We ran r2SCAN+rVV10 on the band of the O-H stretch of hydrogen-bonded OH bonded to Si (the higher in wavenumber of 2 such; one mode per cell) at the reacting site before the step Sn-O-H* + HfCl4 → Sn-O-HfCl3* + HCl (earlier: SnCl4 binds at O-H and loses Cl as HCl, then H2O replaces the grafted group's Cl with OH, releasing HCl (three times)) on α-cristobalite SiO₂(101) surface with 4.9 single silanol groups per nm² (computational cell 1.6 nm² in area) (remark: not checked against measurements) and found that its absolute IR intensity A per cell (E-field perpendicular to the surface) is 300 km/mol.